Simulation summary

- (100) orthorhombic Sc₂Pt₅Zn surface (Pbam), film 8.3 angstroms in thickness: WC work function 3.81 eV
- (100) tetragonal Rh₃CuGa₄ surface (I4/mmm), film 10.1 angstroms in thickness: HSE work function 4.75 eV
- Mg8La, (110) film, about 14 Å thick ({100} on the underlying cubic axes): WC work function 2.78 eV
- (100) tetragonal Ta₃Al₂ surface (P4/mbm), film 13.8 angstroms in thickness: HISS+SOC work function 4.29 eV
- Pt3Pd2Zn4 (P-3m1), (0001) surface, 8.0 Å film: HISS (remark: doubtful) work function 4.96 eV
- ordered Ba₀.₇₅Ca₀.₂₅, slab model of the (110) surface, roughly 14 angstroms thick: vdW-DF3-opt1 work function 2.63 eV
- (10-11) rhombohedral Ir₃Sn₄ surface (R-3m), film 3.6 angstroms in thickness: GGA-PBEsol work function 4.38 eV
- (100) orthorhombic Pd₃AuIn surface (Cmcm), film 9.2 angstroms in thickness: r²SCAN work function 4.80 eV
- (100) orthorhombic AuSnSb₂ surface (Cmmm), film 11.8 angstroms in thickness: vdW-DF3-opt2 work function 4.28 eV
- (001) monoclinic Sc₄FeTe surface (C2/c), film 10.1 angstroms in thickness: GGA-PBEsol work function 3.22 eV
- (010) monoclinic Fe₂Co₂Al₇ surface (C2/m), film 7.4 angstroms in thickness: HSE03 (remark: doubtful: the k-mesh, or the interpolation on it, may be too coarse) work function 4.04 eV
- (11-20) hexagonal V₄GaGeC₂ surface (P-6m2), film 5.9 angstroms in thickness: r2SCAN+D3(BJ) work function 4.05 eV
- Ta5Co (Cmmm), (010) surface, 19.9 Å film: r2SCAN+rVV10 work function 4.77 eV
- (100) tetragonal YTiGe surface (I4/mmm), film 4.0 angstroms in thickness: GGA-PBEsol work function 3.31 eV
- (001) monoclinic Hf₂RuAu₆ surface (C2/m), film 18.5 angstroms in thickness: HSE work function 4.49 eV
- ZrTiN (C2/m), (001) surface, 4.9 Å film: r²SCAN work function 3.84 eV